tetragonal Fe3Pt4 (space group I4/mmm) / DFT (r2SCAN) / average energy of a set of vacancies 1.39 eV
tetragonal ScVGe(001) slab (space group I4/mmm) / DFT (r2SCAN) / adsorption energy of the undissociated CH4 molecule with the r²SCAN meta-GGA -0.14 eV
NbV3O8 (space group Amm2) / r2SCAN+U / E_f -2.64 eV/atom
orthorhombic Cs2AgVS4 (space group Fddd) / an optimally tuned hybrid with spin-orbit coupling / calculated band gap 3.31 eV
tetragonal PrIrP (space group I41md) / DFT (r2SCAN) / modulus of elasticity in shear 49 GPa / Young's modulus (Y) 132 GPa
cubic TiMnBe4(100) slab (space group F-43m) / DFT (r2SCAN) / surface energy σ 2.83 J/m^2
triclinic Ba12CoRu3O28 (space group P1) / DFT (r2SCAN) / calculated band gap 0.00 eV
orthorhombic Hf3IrN(011) slab (space group Cmcm) / DFT (r2SCAN) / surface energy σ 2.20 J/m^2
orthorhombic As4Se3(201) slab (space group Pnma) / r2SCAN+rVV10 / surface energy σ 0.20 J/m^2
cubic CsCuTeS3(100) slab (space group P213) / HSE06, as a correction to r2SCAN+rVV10 (remark: about 0.4 eV less on a face of like energy) / IP (HSE06, most stable facet) 6.02 eV / depth of the HSE06 conduction band minimum below the vacuum level 3.26 eV
antiperovskite Ca3AuN / r2SCAN+rVV10 / D_calc 5.02 g cm⁻³ / energy above the lowest-energy combination of other phases 31 meV atom⁻¹ / cohesive energy per atom 3.90 eV/atom / electronic DOS g(E_F) 0.48 per eV per atom
Th2HgPb5 (space group Pbam) / DFT (r2SCAN) / D_calc 12.36 g cm⁻³ / energy above the lowest-energy combination of other phases -4 meV atom⁻¹ / cohesive energy per atom 3.64 eV/atom / electronic DOS g(E_F) 0.69 per eV per atom
rhombohedral As3Te4 (space group R-3m) / r2SCAN+rVV10 / net magnetization 0.00 μB/atom
orthorhombic K2NiP2 (space group Cmcm) / DFT (r2SCAN) / D_calc 2.71 g cm⁻³ / energy above the lowest-energy combination of other phases -36 meV atom⁻¹ / cohesive energy per atom 3.21 eV/atom
AlRuO4 (space group P21/c) / DFT (r2SCAN) / D_calc 5.43 g cm⁻³ / energy above the lowest-energy combination of other phases 7 meV atom⁻¹ / cohesive energy per atom 5.53 eV/atom
monoclinic Hg2I3Br (space group Cm) / r2SCAN+rVV10 / bulk modulus B_0 11 GPa